DFT results

- Pd2Al intermetallic [I4/mcm]: r²SCAN DOS near E_F (about ±0.2 eV) 0.347 states/eV per atom
- NbMoIr6 intermetallic [P-6m2]: r²SCAN DOS near E_F (about ±0.2 eV) 0.467 states/eV per atom
- lithium titanium lead oxide (LiTiPb2O6) [R3], +3% [1-100] uniaxial strain, lateral dimensions fixed: r²SCAN DOS near E_F (about ±0.2 eV) 0.272 states/eV per atom, strain energy 6.084 meV atom⁻¹, uniaxial stress (tension positive) 5.413 GPa
- La3YIn4 intermetallic [P4/mmm], uniaxially strained by +4.5% along [100]: r²SCAN DOS near E_F (about ±0.2 eV) 0.517 states/eV per atom